DFT results

We ran PET-OMat-S+D3(BJ) (machine-learned potential) on Cl6Na2Th (P-31m) and found that its formation energy is -2.3 eV per atom.

When ordered HfSi0.5Ge0.5O4 (I-4m2) is calculated with HSE06, the lowest optical phonon at the zone centre (negative if imaginary) is 136.7 cm⁻¹.

When Ni2Si2Zr (I4/mmm) is calculated with LDA, the density of states within about 0.2 eV of the Fermi level is 0.576 states/eV per atom.

We ran rVV10 on InSb3Se4Te2 (R3m) (on the lattice of BiSb3Se4Te2) and found that its calculated smallest direct gap is 0.334 eV.

We ran HISS on ZnGa2SnO6 (P-3m1) and found that its calculated smallest direct gap is 2.078 eV.

We ran LDA on SnSeTe (P-3m1) (+1.5% biaxial strain in the (0001) plane) (remark: doubtful: it relaxed to a cell whose proportions differ from the given one's by over 8%; without LO-TO splitting) and found that its highest zone-center phonon is 187 cm⁻¹.

We ran SevenNet-l3i5 (machine-learned potential) on AgAu2In2Pd3 (C222) and found that its bulk modulus is 121 GPa.

We ran BEEF-vdW on ordered Ba0.5Sr0.5PdAl2 (Amm2) and found that its density of states within about 0.2 eV of the Fermi level is 0.449 states/eV per atom.

We ran LDA on CuAl2-type In2Cu (I4/mcm) and found that its volume is 19 Å³ per atom.

We ran GGA-PBEsol on CaO4Sc2 (Fd-3m) and found that its static dielectric constant is 18.

We ran GGA-PBEsol on InRh2Y2 (Immm) and found that its density of states within about 0.2 eV of the Fermi level is 0.613 states/eV per atom, its shear modulus (Hill average) is 35.28 GPa, its Young's modulus (Hill average) is 95.80 GPa, its Drude plasma energy (mean over directions) is 3.734 eV, its resistivity times mean free path, ρλ (mean over directions) is 16.15 10⁻¹⁶ Ω m² and its Poisson's ratio (Hill average) is 0.358.

When Cs3KMoWO8 (P3m1) is calculated with r²SCAN, the volume is 22 Å³ per atom.

When Ta3Nb3As3Sb2P (C2) (-0.75% biaxial strain in the (001) plane) is calculated with r2SCAN+SOC, the volume is 18 Å³ per atom.

We ran PET-MAD-S 1.6 (machine-learned potential) on Ag2CsF3 (Immm) and found that its lowest optical phonon at the zone centre (negative if imaginary) is 26.39 cm⁻¹.

When GaLa3O12Sc4 (P-1) is calculated with r²SCAN, the calculated band gap is 3.5 eV.

When Al3As2Sb (I-4m2) (+2.25% biaxial strain in (110), no Poisson relaxation) is calculated with GGA-PBEsol, the energy relative to the unstrained cell is 10.82 meV/atom and the mean in-plane stress, positive in tension is 2.981 GPa.